First-principles data

LDA predicts that Rb2Cr2O7 [C2/c] (+3% uniaxial strain along [010], other dimensions held) (remark: doubtful) has an average electron effective mass of 6.12 m₀.
GGA-PBE gives HgGaSn2O6 [R3] an average DOS within approximately ±0.2 eV of the Fermi level of 0.107 states/eV per atom.
r²SCAN predicts that SnGe3O8 [P2] (+1% uniaxial strain along [001]) has an average electron effective mass of 0.22 m₀.
PET-OMAD-S (machine-learned potential) gives orthorhombic aluminum tantalate (AlTaO4) [Cmmm, orthorhombic] (at 3 gigapascals) a lowest ω_opt(Γ) (< 0 if imaginary) of 119.8 1/cm.
GGA-PBEsol predicts that trigonal ScInGa2O6 [P-3m1, trigonal] has a modulus of rigidity (Hill average) of 80.41 GPa, a Hill Young's modulus EH of 211.5 GPa, a C11 of 290.1 GPa, a C12 of 152.1 GPa and a C13 of 139.3 GPa.
rev-vdW-DF2 predicts that trigonal HfSiCSn [P3m1, trigonal] has a volume of 19 Å³ per atom.
GGA-PBE gives B1 zinc oxide (+2% biaxial (111) strain at constant perpendicular cell length) a mean nearest-neighbour (NN) spacing of 2.198 Å, a minimum distance from O to its nearest neighbors of 2.198 Å and a distance from oxygen to the furthest atom in its first coordination sphere of 2.198 Å.
LDA (VWN) gives orthorhombic LaMnCo [Imma, orthorhombic] (+3% biaxial (001) strain at constant perpendicular cell length) a net magnetic moment μ of 1.1 μ_B/atom.
GGA-PBEsol predicts that monoclinic Ni3Sn2Bi2 [Cm, monoclinic] has a volume of 19 Å³ per atom.
GGA-PBEsol predicts that Ti2Fe4SnC [P4/mmm] (at 4 GPa) has a calculated energy gap of 0.0 eV.
PBE+D3(BJ) gives monoclinic ordered In0.75Ga0.25Te0.25Se0.75 [Cm, monoclinic] (ε_[001] = -1%, uniaxial) a calculated energy gap of 0.4 eV.
GGA-PBEsol predicts that GaAlO3 [R3c] (+0.75% biaxial strain in the (10-10) plane) has a strain energy Es of 1.213 meV per atom and a mean biaxial stress (tension positive) of 3.153 GPa.